Formula & Space group & Theory & Result \\
\hline
CsAg2BaTe4 & I4mm & r2SCAN & magnetization M 0.00 μB per atom \\
Zr2ZnGa7 & Immm & PBE & enthalpy of formation -0.37 eV per atom \\